pseudowollastonite-type barium germanate [C2/c, monoclinic] | HSE06 hybrid DFT | energy liberated on incorporation of CO$_2$: 1.32 eV per molecule